Calculated properties

Q: What does r2SCAN+U with the gap of HSE06, with independent particles give for ilmenite-type manganese metatitanate?
A: The thin-film extinction coefficient (k) at λ = 193 nm is 1.00 and the film RI at 193 nm is 2.41.

Q: What does DFT-PBEsol give for intermetallic TaPt in Pmma?
A: The formation enthalpy is -0.65 eV per atom.